Computed values

formula & space group & case & functional & remark & result & measured \\
\hline
(101)-oriented tetragonal ordered Mg₀.₂Zn₀.₈Zr surface & P4/mmm & 13.0 Å film & HSE06 hybrid DFT & - & calculated VBM–CBM gap 0.00 eV & - \\
Sc7AlN8 & Pmmm & neutral Al-on-Sc antisite (site 4 of 4), 32-atom cell & DD-PBE0 & - & calculated maximum gap around the Fermi energy 0.953 eV; calculated HOMO-LUMO gap 0.953 eV & - \\
tetragonal ordered In₀.₈Al₀.₂P & I4̄m2 & - & r²SCAN+D4 & doubtful: it includes the strain energy of another functional's geometry & heat of formation -0.42 eV per atom & - \\
zinc-blende aluminium arsenide & - & substitutional Ir on the Al site (Ir(Al)), 1 in 27 & SOGGA11 & doubtful & net spin magnetization integrated over the cell 0.212 μ_B; maximum site-projected spin moment 0.070 μ_B & - \\
MnGaGe & P4/nmm & In substituting for Ge, 1 in 8 & r2SCAN meta-GGA & - & ΔE_sub 0.36 eV & - \\
trigonal VWAl & P3m1 & - & r2SCAN meta-GGA & - & average volume per atom 14.7 Å3/atom & - \\
(010)-oriented monoclinic strontium titanium oxide surface & P2₁/m & 7.7 Å film & HSE06 hybrid DFT & - & conduction band minimum below the vacuum level 1.09 eV & SrTiO3 (Pm-3m): electron affinity = 3.9 eV \\
Cd7Se6Te & R3m & Bi substituting for Cd (site 5 of 7), 1 in 21 & DFT (PBEsol) & doubtful: it includes the strain energy of another functional's geometry & ΔE_sub 1.66 eV & - \\